{"formula": "TaCo4Al5", "sg": "P4/mmm", "xc": "HSE06", "energy of formation [eV/atom]": -0.42}
{"formula": "tetragonal Ni12AlBi3", "sg": "P4/mmm", "xc": "MS-PBEl", "remark": "doubtful: it includes the strain energy of another functional's geometry", "energy of formation [eV/atom]": 0.02}
{"formula": "monoclinic Cr3W6Mo2", "sg": "C2/m", "xc": "PBEsol", "volume [Å³/atom]": 14.5}
{"formula": "inverse perovskite Ti3AlN", "case": "under uniaxial strain of +1.2% in the [001] direction", "xc": "r2SCAN", "density [g/cm³]": 4.399, "mean distance to the nearest neighbour [Å]": 2.222, "shortest distance from N to its first shell of neighbours [Å]": 2.045, "longest distance from N to its first shell of neighbours [Å]": 2.083, "mean transverse strain [%]": -0.655}
{"formula": "monoclinic CoI3", "sg": "C2/m", "case": "under uniaxial strain of -1.6% in the [010] direction", "xc": "r²SCAN+rVV10", "remark": "doubtful", "mean electron mass [m_e]": 1.27}
{"formula": "MnZn2Al6", "sg": "P-62c", "xc": "BEEF-vdW", "remark": "doubtful", "volume [Å³/atom]": 15.1}
{"formula": "PdNiAuIn", "sg": "Pmmm", "xc": "LDA", "calculated band gap [eV]": 0.00}
{"formula": "Sr2HfPtO6", "sg": "C2/m", "case": "at 10 GPa", "xc": "r2SCAN", "lattice constant a [Å]": 9.668, "lattice constant b [Å]": 5.550, "lattice constant c [Å]": 5.654, "density [g/cm³]": 8.682, "mean distance to the nearest neighbour [Å]": 2.085}